Simulation summary

DFT-PBEsol predicts that Ir3FeMn4 in I4/mmm has a net magnetization of 1.8 Bohr magnetons per atom.
SOGGA gives In2Al4As5Bi in P3m1 a lowest zone-center optical phonon frequency (negative if imaginary) of 27.43 cm-1.
rVV10 gives Ni2IrPdGe2 in P-6m2 an enthalpy of formation of -0.1 eV/atom.
rVV10 predicts that C6H8N10O10 in P-1 (-1.6% biaxial strain in the (010) plane) has an E_strain of 0.653 meV per atom and a ⟨σ∥⟩ (tension positive) of -0.668 GPa.
DFT-PBEsol predicts that SnAl4GeTe2 in I-4 (uniaxial [110] strain of -2.4%) (remark: doubtful) has a reciprocal of the direction-averaged inverse hole effective mass of 0.182 m_0.
mBEEF predicts that Cu4AgCo3 in P2/m (remark: doubtful: it includes the strain energy of another functional's geometry) has an enthalpy of formation of 0.2 eV/atom.
DFT-r2SCAN gives Ti2VIr2CoAl2 in P-4m2 (P-4m2 order with 33% unlike pairs) a net magnetization of 0.4 Bohr magnetons per atom.
DFT-HSE06 gives FeNi3S4 in I-42m a near-Fermi-level density of states (DOS, window half-width ≈ 0.2 eV) of 0.626 states/eV per atom.
TASK gives Au2BeGeO4 in I-4 a near-Fermi-level density of states (DOS, window half-width ≈ 0.2 eV) of 0.337 states/eV per atom.
r2SCAN+SOC gives Cu2Au3 in R-3m a mean atomic volume of 15 Å³ per atom.
r2SCAN+D3(BJ) gives Sb8Se9 in R-3m ((0001) biaxial strain, ε = +2%) a strain perpendicular to the (0001) plane of -2.623 %.
PET-OMat-S (machine-learned potential) predicts that PbZn2Pd8 in C2/m (remark: without LO-TO splitting) has a highest phonon wavenumber at q = 0 (without LO–TO splitting) of 201 cm-1.
DFT-PBEsol gives Ga2In2PSb3 in P4mm a mean atomic volume of 25 Å³ per atom.
SevenNet-0 (machine-learned potential) gives La3CeCu2O8 in Amm2 (at 6 GPa) a mean atomic volume of 14 Å³ per atom.
DFT-PBEsol predicts that YbAsO4 in I4_1/amd (uniaxial [001] strain of -3%) (remark: 4f levels left out) has a computed E_gap of 3.8 eV.
DFT-PBEsol predicts that ZnCaO2 in Pmmn ((001) biaxial strain, ε = -2.4%) has an E_strain of 12.30 meV per atom and a ⟨σ∥⟩ (tension positive) of -6.972 GPa.
DFT-HSE06 predicts that Sn2Ag3Cu3Sb2 in Pm has a mean atomic volume of 20 Å³ per atom.
rMS-RPBEl gives Hf3ScC2Te2 in P-6m2 a computed E_gap of 0.0 eV.
DFT-HSE06 predicts that MgZn4Se2Te3 in R3m (+2% uniaxial strain along [11-20], other dimensions held) has a computed smallest valence-to-conduction band gap at the same k-point of 1.511 eV.
HSEsol predicts that Zn3CdSn4As6Sb2 in P1 has a computed smallest valence-to-conduction band gap at the same k-point of 0.290 eV.
DFT-PBEsol predicts that In5RuU in P4/mmm (remark: not the ground state) has a ρ of 9.740 g/cm3, a mean nearest-neighbour distance of 2.860 Å, a unit-cell edge length a of 4.615 Å, a c-axis lattice parameter of 7.310 Å and an average distance from the In site to the atoms in its nearest-neighbour shell of 3.129 Å.
SevenNet-l3i5 (machine-learned potential) predicts that Zn3AuCd2 in R-3m (under biaxial strain of +2% in the (0001) plane, other dimensions fixed) has an E_strain of 5.674 meV per atom and a ⟨σ∥⟩ (tension positive) of 2.379 GPa.
rVV10 gives Sn4C2TeSe in P-6m2 (remark: doubtful: it includes the strain energy of another functional's geometry) an enthalpy of formation of 0.6 eV/atom.
PBEsol+SOC gives Fe2CuAuO4 in P-6m2 a near-Fermi-level density of states (DOS, window half-width ≈ 0.2 eV) of 1.005 states/eV per atom, a largest local spin magnetic moment μ_spin of 3.618 μB and a magnitude of the largest atomic orbital magnetic moment of 0.043 μB.
DFT-HSE06 gives HgAsP in I2_12_12_1 a computed E_gap of 0.0 eV.
LAK gives Ga2Mo3 in P4/mbm an enthalpy of formation of 0.0 eV/atom.
DFT-PBEsol predicts that OsHf2Si2 in C2/m has an enthalpy of formation of -0.8 eV/atom.
MGGAC predicts that Al4PAsSb2 in I-42m has a reciprocal of the direction-averaged inverse hole effective mass of 0.332 m_0.
DFT-PBEsol gives Al6Fe5 in Immm ((010) biaxial strain, ε = +0.5%) a net magnetization of 0.4 Bohr magnetons per atom.
DFT-r2SCAN gives Sr2Ba2Mg2P2BiSb in Cm a reciprocal of the direction-averaged inverse hole effective mass of 0.383 m_0.
SevenNet-l3i5+D3(BJ) (machine-learned potential) predicts that Be2CdMgS4 in P3m1 has a K0 of 76 GPa.
GAM gives Au2CO3 in P2_1/m (remark: doubtful: it includes the strain energy of another functional's geometry) an enthalpy of formation of -0.5 eV/atom.